Computed values

Compound & Symmetry & System & Functional & Maximum displacement of a host atom from its unrelaxed position [Å] \\
\hline
ZrPt$_{2}$Si$_{2}$ & P4/nmm, No. 129 & neutral Zr self-interstitial ($\mathrm{Zr_{i}}$), 40 atoms per supercell & PBEsol & 1.286 \\